Calculated properties

| Formula | Space group | Case | Theory | VBM depth below vacuum [eV] |
|---|---|---|---|---|
| BiSb5Te9 | Cm | sheet, 1 layer | LDA | 5.05 |